Computed values

crystal  space group  system  method  remark  E_f [eV per atom]
trigonal SbBP2  #156  -  r2SCAN meta-GGA  -  0.12
trigonal ReW2NbS8  #156  -  PBE+D3(BJ)  -  -0.86
rhombohedral PbLi8O6  #148  -  DFT-LDA  doubtful: it includes the strain energy of another functional's geometry  -1.96
tetragonal SnPbO2Te  #107  -  DFT-LDA  doubtful: it includes the strain energy of another functional's geometry  -1.11
hexagonal MoHfN2  #187  -  GGA-PBEsol  -  -1.05
hexagonal Al2CuHgO4  #187  -  SevenNet-l3i5 (machine-learned potential)  -  -1.97
orthorhombic Sn8AuPt  #21  -  r2SCAN meta-GGA  doubtful: it includes the strain energy of another functional's geometry  -0.09
trigonal ZnMgO2  #156  P3m1 configuration, 33% heteroatomic pairs  DFT-LDA  -  -2.36
orthorhombic In2PAs  #31  -  GGA-PBEsol  -  -0.20
hexagonal Ti3Ta2Si  #194  -  DFT-LDA  doubtful: it includes the strain energy of another functional's geometry  -0.18
rhombohedral BiRu2LaO6  #155  -  r2SCAN meta-GGA  -  -1.75
rhombohedral Cu3Ag2Cl4Br  #160  -  MACE-MPA-0 (machine-learned potential)  -  -0.47
hexagonal V2ScN2Br  #187  -  optB88-vdW  -  -1.35
hexagonal V4C2AsCl  #187  -  SevenNet-0 (machine-learned potential)  -  -0.47
Co2MoVAs4  P-6m2  -  PW91  -  -0.21
orthorhombic Rb2P3  #69  -  GGA-PBE  -  -0.47